HSE06 predicts that an aluminum dopant on a carbon site (AlC) in zinc-blende SiC (remark: a further charge may be stable; not checked against measurements) has a minimum stable charge state of -1 e.

r2SCAN with HSE06 band edges predicts that a chromium dopant on a magnesium site (CrMg) in rock-salt MgO (remark: this method missed its lab check) has a minimum stable charge state of 0.00 e.

HSE06 gives a copper dopant on an aluminum site (CuAl) in monoclinic Al3 N4 Y1 (space group Cm, No. 8) (alloy with ordered site occupancy, 2a crystallographic site with 4 adjacent nitrogen atoms, 1.96 Å away on average) (remark: this method missed its lab check) a minimum stable charge state of -2 e.

r2SCAN with HSE06 band edges gives a silicon dopant on a titanium site (SiTi) in rutile TiO2 (space group P4_2/mnm, No. 136) a minimum stable charge state of 0.00 e.